| formula | space group | functional | result |
|---|---|---|---|
| GaAl2N3 | Cm | AMSET without the carriers' screening of phonons (r2SCAN's bands fitted to HSE06's, with spin-orbit coupling) | mobility of holes at 600 K by AMSET 7 cm²/(V s); peak power factor with holes at 600 K by AMSET 9.7 μW/(cm K²); Seebeck coefficient with 10¹⁹ holes per cm³ at 600 K by AMSET 502 μV/K; peak figure of merit with holes at 600 K for an assumed lattice 0.46; mobility of holes at 600 K by AMSET along the second-best axis 7 cm²/(V s); rate at which polar phonons scatter holes in the pure crystal at 600 K 106.9 per ps |
| ScAu4In | F-43m | r2SCAN | formation energy -0.32 eV per atom |
| SrNb2O4 | Pbcm | r2SCAN, Reuss's bound at 300 K | Reuss bulk modulus at 300 K by r2SCAN 153.5 GPa |
| Mg2CdZnS4 | I-42m | r2SCAN | volume 22.5 Å³ per atom |
| Na2AlRhO4 | C2/m | r2SCAN | lattice thermal conductivity along a at 300 K by the Boltzmann equation in r2SCAN 8.56 W/(m K); lattice thermal conductivity along b at 300 K by the Boltzmann equation in r2SCAN 24.41 W/(m K); lattice thermal conductivity along c at 300 K by the Boltzmann equation in r2SCAN 18.21 W/(m K); free path beyond which half of the heat is carried at 300 K by the Boltzmann equation in r2SCAN 30.3 nm; mean lattice thermal conductivity with one isotope of each element at 300 K by the Boltzmann equation in r2SCAN 16.97 W/(m K); share of the heat-carrying phonons' scattering that is by four-phonon collisions at 300 K by the Boltzmann equation in r2SCAN 6.0 % |
| CaGe4O9 | C2 | PBEsol, with HSE06's band energies | acoustic phonons' share of the electrons' resistance, to the nearest 5% 10 %; momentum relaxation time of electrons 17 fs; electron mobility from full matrix elements, along the best axis 90 cm²/(V s); size of the Seebeck coefficient with 10¹⁸ electrons per cm³, by that model 320 μV/K; electrons' density-of-states mass on HSE06's bands 0.36 mₑ; weighted electron mobility, the mobility times the density-of-states mass to the power 3/2 18 cm²/(V s) |
| Y3HfAs4 | Cmmm | Ziman's formula (on r2SCAN's electron-phonon coupling, with PBEsol's spin-orbit correction) | rise of the phonon-limited resistivity with temperature at 300 K in r2SCAN, with any correction for spin-orbit coupling 0.362 % per K |
| Ag2HgSiTeS3 | Cm | G₀W₀@r2SCAN (with r2SCAN's spin-orbit coupling added) | theoretical least direct gap by G0W0 with spin-orbit coupling 1.38 eV; theoretical excess of the least direct gap over the band gap by G0W0 with spin-orbit coupling 0.21 eV |
| IrAg7 | Fm-3m | r2SCAN | density 11.75 g/cm³; energy above competing phases 168 meV/atom; cohesive energy 3.23 eV/atom; states at Fermi level 0.38 per eV per atom |
| ordered Cd0.25Zn0.75S | Pmn2_1 | r2SCANh | formation energy -0.97 eV per atom |
| TiTaNi6 | P-6m2 | the bands' velocities (r2SCAN, with PBEsol's spin-orbit correction) | plasma energy in r2SCAN 2.99 eV |
| strontium trisulfide | Aea2 | HSE06 | theoretical band gap 2.02 eV |